{"compound": "monoclinic HfO2", "space_group": "P21/c", "system": "Sn on Hf's site next to interstitial H, charge -1, atom: Sn with 7 O at 2.01 to 2.40 Å, part of the defect", "method": "HSE06 ΔSCF on r2SCAN geometries", "remark": "such values missed their lab check, which had only other elements", "Sn 3d XPS chemical shift vs. Sn on the Hf site (q = 0) [eV]": -0.35}